[HSE06 on r2SCAN geometries] amorphous InGaZnO4 of low density (5.24 g/cm³), O atom (bonded to 1 In and 2 Zn; to 2 In and 2 Zn without the defect; 3.08 Å from the defect) at an O vacancy (charge +2; the missing O was bonded to 3 In and 1 Zn; nearest metals In at 2.4 Å, In at 2.6 Å, Zn at 2.8 Å, In at 3.2 Å and Zn at 3.3 Å) (remark: such values missed their lab check; a learned potential made the glass; includes a lasting rearrangement of the glass): ¹⁷O quadrupolar coupling constant C_Q = 5.05 MHz